Within a learned potential, quasi-harmonic to first order, on a structure that the potential relaxed and DFT didn't, BaPd4Sb12 [Im-3, no. 204] is found to have a direction-averaged linear CTE at room temperature (MLIP) of 10.0 ×10⁻⁶ K⁻¹, a mean linear thermal expansion coefficient from 300 to 1000 K predicted by a machine-learning potential of 10.2 ×10⁻⁶ K⁻¹, a mean Grüneisen constant at room temperature using a machine-learned force field of 1.51, a thermal pressure coefficient at room temperature from a machine-learning potential of 2.41 MPa/K, an axial thermal expansivity along a at room temperature using a machine-learned force field of 10.0 ×10⁻⁶ K⁻¹ and an α_b (300 K, MLIP) of 10.0 ×10⁻⁶ K⁻¹.